Calculations on a freestanding anatase (I41/amd) TiO2 (001) slab with 4 cation layers (zero adsorbate coverage) with r2SCAN+rVV10 (remark: the same calculation in HSE06 missed its lab check; the k-mesh can miss a band edge) yield an ionization energy (IE) from the bulk VBM to the mean vacuum level of the two faces of 7.24 eV.
Calculations on the mean line of the regular Si atoms inside the amorphous SiO2 in a stack of SiO2 on 4H-SiC(11-20) with PBEsol on HSE06 geometries (remark: one small model of the interface; the frozen core made Si's shifts 12% too large in test molecules) yield an RMS deviation of per-atom initial-state Si 2p shifts from their mean of 0.17 eV.